Simulation summary

Task: estimate the DFT-r2SCAN result for Mg2Cd3S5 in Cm.
Answer: highest phonon frequency at q = 0 for the cell used in the calculation 349.8 1/cm